r²SCAN gives PrMg8Pt (space group P4/m, no. 83) a mass density of 3.93 g/cm^3, an energy above the convex hull of competing phases of 129 meV/atom and a N(EF) of 0.63 per eV per atom.